DFT results

| Formula | System | Method | Remark | Result |
|---|---|---|---|---|
| gaseous CaO | name: calcium monoxide | ωB97M-V without VV10//ωB97X-D3(BJ) | - | molecular dipole moment 9.67 D |
| gaseous IrI(CO)2 | - | ωB97X-D3(BJ) | - | molecular dipole moment 1.13 D |
| gaseous Mo(O)HCl2 | - | PBE0-D3(BJ) | - | dipole moment μ 0.45 D; energy of the highest occupied molecular orbital -7.47 eV; theoretical HOMO/LUMO gap, ΔE_H-L 3.90 eV; zero-point energy (ZPE) 32.9 kJ/mol; S° at T = 298 K 342 J/(mol K); harmonic wavenumber of the most intense infrared absorption 1086 1/cm |
| gaseous GeH2Br2 | - | PBE0-D3(BJ) | - | dipole moment μ 1.72 D; energy of the highest occupied molecular orbital -8.46 eV; theoretical HOMO/LUMO gap, ΔE_H-L 6.95 eV; zero-point energy (ZPE) 46.6 kJ/mol; S° at T = 298 K 323 J/(mol K); harmonic wavenumber of the most intense infrared absorption 752 1/cm |
| gaseous AuMe3(OH2) | - | PBE0-D3(BJ) | - | dipole moment μ 3.14 D; energy of the highest occupied molecular orbital -6.24 eV; theoretical HOMO/LUMO gap, ΔE_H-L 5.15 eV; zero-point energy (ZPE) 350.8 kJ/mol; S° at T = 298 K 424 J/(mol K); harmonic wavenumber of the most intense infrared absorption 477 1/cm |
| gaseous Ta(NEt)(NH2)3 | - | PBE0-D3(BJ) | - | dipole moment μ 1.37 D; energy of the highest occupied molecular orbital -6.62 eV; theoretical HOMO/LUMO gap, ΔE_H-L 6.19 eV; zero-point energy (ZPE) 382.7 kJ/mol; S° at T = 298 K 455 J/(mol K); harmonic wavenumber of the most intense infrared absorption 653 1/cm |
| an isolated pair of neutral S and Kr atoms | lowest electronic state found, positive if the Kr end is positive | scalar-relativistic r²SCAN | - | dipole moment at a separation of 0.2 Å -1.07 D; dipole moment at a separation of 0.25 Å -2.64 D; dipole moment at a separation of 0.3 Å -2.59 D; dipole moment at a separation of 0.35 Å -1.31 D; dipole moment at a separation of 0.4 Å -1.14 D; dipole moment at a separation of 0.45 Å 0.05 D |
| gaseous Mo(C11H19N2)O2Cl (C11H19N2 has SMILES CC(C)(C)c1cc(C(C)(C)C)[n-]n1) | from the crystal with space group Cc, 4 formula units per primitive cell | rev-vdW-DF2 | - | molecular dipole moment 5.86 D; mean distance between bonded molybdenum and oxygen atoms 1.702 Å; mean distance between bonded molybdenum and chlorine atoms 2.292 Å; mean distance between bonded molybdenum and nitrogen atoms 2.086 Å |
| gaseous [CuCl]2 | - | PBE0-D3(BJ) | - | dipole moment μ 0.02 D; energy of the highest occupied molecular orbital -6.96 eV; theoretical HOMO/LUMO gap, ΔE_H-L 4.87 eV; zero-point energy (ZPE) 7.6 kJ/mol; S° at T = 298 K 335 J/(mol K); harmonic wavenumber of the most intense infrared absorption 313 1/cm |
| gaseous SnMe2(NH2)2 | - | PBE0-D3(BJ) | - | dipole moment μ 0.71 D; energy of the highest occupied molecular orbital -6.58 eV; theoretical HOMO/LUMO gap, ΔE_H-L 6.01 eV; zero-point energy (ZPE) 320.8 kJ/mol; S° at T = 298 K 410 J/(mol K); harmonic wavenumber of the most intense infrared absorption 506 1/cm |
| gallium–iodine neutral-atom pair in isolation | lowest state found, positive when the dipole vector (− to +) points toward I | scalar-relativistic r²SCAN | - | dipole moment at a separation of 0.7 Å 0.42 D; dipole moment at a separation of 0.8 Å 0.26 D; dipole moment at a separation of 0.9 Å 1.22 D; dipole moment at a separation of 1 Å 2.20 D; dipole moment at a separation of 1.1 Å 2.79 D; dipole moment at a separation of 1.2 Å 3.08 D |
| gaseous WF4(OH) | name: tetrafluoro(hydroxo)tungsten | ωB97M-V without VV10//ωB97X-D3(BJ) | - | molecular dipole moment 1.31 D |
| indium–iodine neutral-atom pair in isolation | lowest state found, positive when the dipole vector (− to +) points toward I | scalar-relativistic r²SCAN | - | dipole moment at a separation of 2.4 Å -0.86 D |
| gaseous Co(tBu-dad) | name: (1,4-di-tert-butyl-1,4-diazabutadiene)cobalt | ωB97M-V without VV10//ωB97X-D3(BJ) | a ground state's spin is unsure | molecular dipole moment 0.84 D |
| gaseous IrF(CO)2 | name: dicarbonylfluoroiridium | ωB97M-V without VV10//ωB97X-D3(BJ) | - | molecular dipole moment 1.63 D |
| gaseous Rh(thd)3 | thd: 2,2,6,6-tetramethyl-3,5-heptanedionato | PBE0-D3(BJ) | - | dipole moment μ 0.04 D; energy of the highest occupied molecular orbital -6.07 eV; theoretical HOMO/LUMO gap, ΔE_H-L 5.12 eV; zero-point energy (ZPE) 2234.4 kJ/mol; S° at T = 298 K 1070 J/(mol K); harmonic wavenumber of the most intense infrared absorption 1629 1/cm |